{"formula": "I* on Si-terminated NiSi2(111) (* = surface-bound atom)", "xc": "r2SCAN+rVV10//rev-vdW-DF2", "remark": "the same calculation in rev-vdW-DF2 missed its lab check on binding energies", "Gibbs adsorption energy within the harmonic approximation at 200 °C and 10 Pa [eV]": -1.60, "Gibbs adsorption energy within the harmonic approximation at 300 °C and 10 Pa [eV]": -1.40, "Gibbs adsorption energy within the harmonic approximation at 400 °C and 10 Pa [eV]": -1.19}
{"formula": "NH2/NH-terminated amorphous Si3N4 (4.3 NH2/nm², 4.3 NH/nm²)", "case": "Mo(CO)6 adsorbed on a full inhibitor layer of butylamine (bound by BuNH2 → C4H11N*; 1.7 per nm²), less one molecule per cell,, 1.16 nm² cell", "xc": "transition-state theory on r2SCAN+rVV10", "remark": "not checked against measurements; one patch of a glass that a learned potential made; the slab has a lower form; with estimated vibrations", "Arrhenius E_des for intact molecular desorption at 250 °C [eV]": 0.48, "log₁₀ of the Arrhenius prefactor for desorption of the intact molecule, in s⁻¹, at 250 °C": 16.4, "log10 of the molecular desorption rate constant in s⁻¹ at 150 °C": 10.7, "log10 of the molecular desorption rate constant in s⁻¹ at 250 °C": 11.8, "log10 of the molecular desorption rate constant in s⁻¹ at 350 °C": 12.5}
{"formula": "gaseous Ga(O2CH)", "case": "name: (formato)gallium", "xc": "ωB97X-D3(BJ)", "distance between the central Ga atom and a coordinating O atom [Å]": 2.155, "O–Ga–O angle [deg]": 61}
{"formula": "[Co(C6H5O2)(H2O)4]+ in aqueous media", "case": "octahedral, quartet, ligand bound by 1 phenolic O and 1 phenolic OH, protonated at coordinated phenolic O; ligand, in any protonation state: catecholate", "xc": "ωB97M-V/SMD//B3LYP-D4 with no outer waters", "Wiberg bond order from Co to the ligand's phenolic O": 0.27, "Wiberg bond order from Co to the ligand's phenolic OH": 0.12, "WBI for the Co–O_water bond": 0.15}
{"formula": "Ru (0001), bare", "case": "reaction Hf(NMe2)4 → C8H23HfN4* + H* (by C-H scission; Hf(NMe2)4 = tetrakis(dimethylamido)hafnium) at a full inhibitor layer of HCOOH (bound by HCOOH → CHO2* + ½ H2; 7.6 per nm²), less one molecule per cell,, 1.57 nm² cell", "xc": "r2SCAN+rVV10", "remark": "not checked against measurements; the inhibitors move aside, over an unknown barrier", "ETS − E(separated reactants) [eV]": -0.44, "activation energy Ea referenced to the adsorbed state [eV]": 0.51, "ΔETS, inhibited minus uninhibited surface, each at its best site [eV]": 3.13, "reaction energy from the separated reactants to the adsorbed products [eV]": -1.04}
{"formula": "Cu", "sg": "Fm-3m", "case": "substitutional-interstitial Mn-H pair (Mn on the Cu site), 108-site supercell, 3.13 Å apart, sharing 3 host neighbours, H beside 6 Cu", "xc": "PBEsol on rescaled r2SCAN geometries", "remark": "not checked against measurements", "binding energy (positive for attraction) [eV]": -0.035}
{"formula": "cubic zincblende Al0.75Sc0.25N having O on 6.25% of its anion sites and compensating vacancies on 2.08% of its cation sites", "case": "stress-free, one quasi-random Al35Sc12N45O3 cell", "xc": "r2SCAN+rVV10", "remark": "not checked against measurements", "relative energy with respect to the wurtzite phase [meV per formula unit]": 115.3}
{"formula": "conversion of adsorbed Ir(CH2CHCH2)2 and adsorbed hydrogen into adsorbed Ir(CH2CHCH2) and adsorbed CH3CHCH2 on Al/Ir-terminated IrAl(110)", "xc": "harmonic transition-state theory on optB88-vdW//rev-vdW-DF2", "remark": "the same calculation in rev-vdW-DF2 missed its lab check on barriers; the path may not begin at the reactant's pose", "log10 of the reverse rate coefficient in s⁻¹ per surface site at 300 °C, for unit coverages of the reacting species": 4.5}
{"formula": "cubic Y2O3", "sg": "Ia-3", "case": "Ta on Y's site, on the 24d site with 6 O neighbours at a mean 2.28 Å", "xc": "DD-RSH-CAM", "remark": "a charge may not be stable", "PL band width W(300 K) for hole capture by the +1 state [eV]": 0.76}
{"formula": "single silicon vacancy near the boundary between SiO2 and (110) Si0.75Ge0.25 epitaxially strained to Si", "case": "4.5 Å into the Si0.75Ge0.25 from interface 2, at a site bonded to 1 Ge + 3 Si", "xc": "HISS", "remark": "one site in one model; a broken-symmetry spin state; the same calculation in HSE06 missed its lab check", "effective correlation energy U_eff at charge state 0 [eV]": 0.85}
{"formula": "biaxially strained H-covered Si(001)-(2×1), ε = +3.0%", "case": "reaction H* + H* → H2(g) (recombinative desorption) at neighbouring atoms of two dimers in one row (Si-H and Si-H), 2.51 nm² cell", "xc": "HSE06-D3(BJ)//r2SCAN+rVV10", "remark": "r2SCAN+rVV10 missed its lab check on barriers", "activation energy [eV]": 2.34, "reverse barrier from the adsorbed products [eV]": 0.13, "ΔE‡_overall, largest rise from any state to a subsequent one, desorption step included [eV]": 2.34}
{"formula": "amorphous In-Ga oxide (In:Ga = 1:1)", "case": "Ga atom (bonded to 4 O; 2.83 Å from the defect) at an O vacancy holding one H (charge +1; as H on metal; the missing O was bonded to 1 In and 2 Ga; nearest metals Ga at 1.8 Å, Ga at 2.2 Å, In at 2.5 Å, Ga at 2.8 Å and In at 3.6 Å)", "xc": "LAK on r2SCAN geometries", "remark": "such values missed their lab check; a learned potential made the glass", "NQCC C_Q for Ga-71 [MHz]": 30.0}
{"formula": "AlNi", "sg": "Pm-3m", "case": "under a constant hydrostatic pressure of 4 GPa, in tension along [100], other stresses relaxed, stress and strain counted from the hydrostatic state", "xc": "r2SCAN", "remark": "past the first instability in r2SCAN", "interatomic distance for the most elongated Ni–Ni neighbor pair under 40% tensile strain [Å]": 3.976, "interatomic distance for the most elongated Ni–Ni neighbor pair under 42.5% tensile strain [Å]": 4.047, "interatomic distance for the most elongated Ni–Ni neighbor pair under 45% tensile strain [Å]": 4.118, "interatomic distance for the most elongated Ni–Ni neighbor pair under 47.5% tensile strain [Å]": 4.189, "interatomic distance for the most elongated Ni–Ni neighbor pair under 50% tensile strain [Å]": 4.260, "interatomic distance for the most elongated Ni–Ni neighbor pair under 52.5% tensile strain [Å]": 4.331}
{"formula": "a-InGaZnO (In:Ga:Zn = 5:1:6)", "case": "Zn atom (bonded to 4 O; to 5 O without the defect; 3.66 Å from the defect) at interstitial H (charge +1; as a hydroxyl; nearest metals Zn at 2.2 Å, Zn at 2.5 Å, In at 2.6 Å, In at 2.7 Å and Ga at 2.9 Å)", "xc": "LAK on r2SCAN geometries", "remark": "such values missed their lab check; a learned potential made the glass", "⁶⁷Zn quadrupolar coupling constant C_Q [MHz]": 22.8}
{"formula": "thermal ALD of RuAl on Al-terminated RuAl(100) from [RuCl2(CO)3]2, then AlCl3, then H2", "case": "doses: 10 Pa for 2 s then 100 Pa for 10 s then 100 Pa for 10 s, with 5 s purges", "xc": "a mean-field microkinetic model on optB88-vdW//rev-vdW-DF2 (worse than guessing on published processes)", "remark": "this model missed its lab check; growth from the precursor alone may be false; the model has no sink for the precursor's carbon, so any that stays limits growth; no growth of RuAl, with solid C favoured; that may be false, as this functional puts deposition too far uphill; not yet steady", "net GPC (Al, 300 °C) [atoms/nm²]": 0.00, "net GPC (Ru, 300 °C) [atoms/nm²]": 0.042}
{"formula": "ZrCp(NMe2)3 adsorbed on dried amorphous SiO2, with strained, exposed Si and 1.4 free OH per nm²", "case": "coverage 0.69 per nm², intact", "xc": "HSE06-D3//r2SCAN+rVV10", "remark": "the same calculation in r2SCAN+rVV10 missed its lab check; partly dissociated, with a bond stretched by over 18%; one small patch, and a learned potential made the glass; the surface is metastable, as it has a lower form; at best metastable, as a reacted form is lower in r2SCAN+rVV10", "adsorption energy, defined as E(adsorbate/surface) − E(surface) − E(free adsorbate) [eV]": -3.49}